Q: What does SevenNet-0 (machine-learned potential) give for Mo2CrWMn2Al2 [#115]?
A: The E_mix (ref. MoCrMnAl and MoWMnAl, both F-43m) is -0.734 meV per atom.